First-principles data

According to PBEsol+D3, rhombohedral boron monoselenide [R-3m] (at 1 gigapascals) has an electron effective mass of 0.33 electron masses.
At the DFT (LDA) level, rhombohedral F2HLi [R-3m] shows an electron effective mass of 0.75 electron masses.
According to DFT-PBEsol, orthorhombic As2BiLi12P [Imm2] (remark: doubtful: the gap is so narrow that the bands may be inverted) has an electron effective mass of 0.28 electron masses.
According to DFT (r2SCAN), orthorhombic Hg2S6SeTeZn6 [Imm2] (ε_biax = -0.8% in the (001) plane) has an electron effective mass of 0.13 electron masses.
According to DFT-PBEsol, La2YBiO4Te2 [Amm2] (-1% uniaxial strain along [010]) (remark: doubtful: the result may have an error that comes from the set-up or the analysis) has an electron effective mass of 1.19 electron masses.
At the rVV10 level, monoclinic C8H7AsO2 [P2_1] shows an electron effective mass of 2.49 electron masses.
At the r²SCAN+D3(BJ) level, monoclinic C8H2F4O4 [C2/m] (at 4.5 gigapascals) shows an electron effective mass of 3.00 electron masses.
At the hybrid DFT (HSE06) level, tetragonal mercury(II) sulfide [I-4m2] shows an electron effective mass of 0.04 electron masses. In the lab, HgS (sphalerite, F-43m) shows an electron mass of 0.045 m_e.